Simulation summary

compound, case, theory, remark, activation energy of the vacancy hop relative to that of Zr itself (difference in barriers minus vacancy binding) [eV]
substitutional In on the Zr site in amorphous Zr41Si11N48, mean over sites, r²SCAN, not checked against measurements; a learned potential made the glass; some hops differ from the host atom's; other atoms move most in some hops; sites were chosen for an easy hop of the host's atom, -1.46
substitutional Re on the Zr site in amorphous Ni50Zr50, mean over sites, RPBE on r²SCAN geometries, the same calculation in r2SCAN missed its lab check; a learned potential made the glass; some hops differ from the host atom's; only 1 site gave a value; sites were chosen for an easy hop of the host's atom, 0.99